DFT results

CsAgTe2 [C2/m] / r2SCAN / bulk modulus 16 GPa